{"formula": "wurtz-kesterite Li2ZnSnSe4", "xc": "r2SCAN shifted to the HSE06 gap", "refractive index in the long-wavelength limit": 2.34, "optical dielectric constant": 5.48, "index of refraction n for 589 nm light": 2.52, "long-wavelength refractive-index anisotropy": 0.024, "double refraction for 589 nm light": 0.046, "direct-transition absorption onset at α = 1 × 10⁴ cm⁻¹ [eV]": 2.63}
{"formula": "Y2AgAu3", "sg": "#164", "xc": "DFT-r2SCAN", "volume-normalized absorption cross section of a small nanosphere in water (400–700 nm) [μm²/μm³]": 32, "volume-normalized absorption cross section of a small nanosphere in water (700–1350 nm) [μm²/μm³]": 4.9}